First-principles data

Al6As3PSb2 (space group C2) / DFT (PBEsol) / average distance from As to its 4 nearest neighbors: 2.482 Å / average distance from P to its 4 nearest neighbors: 2.412 Å
CrKAs2S7 (space group C2) / DFT (PBEsol) / average distance from As to its 4 nearest neighbors: 2.195 Å
Ga2In2As3P (space group Fmm2) / DFT (PBEsol) / average distance from As to its 4 nearest neighbors: 2.541 Å
BiSbAsPO8 (space group Pm) / DFT (PBEsol) / average distance from As to its 4 nearest neighbors: 1.695 Å / average distance from P to its 4 nearest neighbors: 1.556 Å
Fe4SbAs3S4 (space group P1) / DFT (PBEsol) / average distance from As to its 4 nearest neighbors: 2.409 Å
AlIn4SbAs4 (space group P1) / DFT (PBE) / average distance from As to its 4 nearest neighbors: 2.651 Å
Ga3In3P3Sb2As (space group Cm) / DFT (PBEsol) / average distance from As to its 4 nearest neighbors: 2.563 Å / average distance from Sb to its 4 nearest neighbors: 2.708 Å
In2GaAlAs4 (space group Cm) / DFT (PBEsol) / average distance from As to its 4 nearest neighbors: 2.549 Å
Ga3Al3As4P2 (space group Cm) / DFT (PBEsol) / average distance from As to its 4 nearest neighbors: 2.444 Å / average distance from P to its 4 nearest neighbors: 2.386 Å
ordered GaP0.5As0.5 (space group Pm) / r2SCAN meta-GGA / average distance from As to its 4 nearest neighbors: 2.439 Å
GaB5Sb5As (space group Cm) / r2SCAN meta-GGA / average distance from As to its 4 nearest neighbors: 2.152 Å / average distance from Sb to its 4 nearest neighbors: 2.341 Å
Au2SbAsO8 (space group C2) / DFT (PBE) / average distance from As to its 4 nearest neighbors: 1.755 Å / average distance from Sb to its 4 nearest neighbors: 1.934 Å
Al2Ga2As3P (space group Pm) / DFT (PBEsol) / average distance from As to its 4 nearest neighbors: 2.449 Å / average distance from P to its 4 nearest neighbors: 2.383 Å
ordered AlP0.25As0.75 (space group Cm) / DFT (PBE) / average distance from As to its 4 nearest neighbors: 2.474 Å
In4AsPO10 (space group P1) / DFT (PBE) / average distance from As to its 4 nearest neighbors: 1.710 Å
In12P6BiSb4As (space group Cm) / DFT (PBEsol) / average distance from As to its 4 nearest neighbors: 2.623 Å / average distance from Bi to its 4 nearest neighbors: 2.826 Å
Al2Ga2SbAs3 (space group Fmm2) / DFT (PBEsol) / average distance from As to its 4 nearest neighbors: 2.471 Å
AlGaIn4AsP5 (space group Cm) / DFT (PBE) / average distance from As to its 4 nearest neighbors: 2.558 Å / average distance from P to its 4 nearest neighbors: 2.527 Å
In8Al2P6SbAs3 (space group Pm) / DFT-LDA / average distance from As to its 4 nearest neighbors: 2.557 Å / average distance from Sb to its 4 nearest neighbors: 2.725 Å
Ga4In6P6Sb3As (space group Pm) / DFT (PBE) / average distance from As to its 4 nearest neighbors: 2.646 Å / average distance from Sb to its 4 nearest neighbors: 2.694 Å
CsCrAs2Te7 (space group C2) / DFT (PBE) / average distance from As to its 4 nearest neighbors: 2.722 Å
Al2Ga2AsP3 (space group Fmm2) / DFT (PBEsol) / average distance from As to its 4 nearest neighbors: 2.438 Å
Al2Ga2InAs2P3 (space group Cm) / DFT (PBE) / average distance from As to its 4 nearest neighbors: 2.499 Å / average distance from P to its 4 nearest neighbors: 2.438 Å
AlGaInSbAs2 (space group Pm) / r2SCAN meta-GGA / average distance from As to its 4 nearest neighbors: 2.553 Å / average distance from Sb to its 4 nearest neighbors: 2.669 Å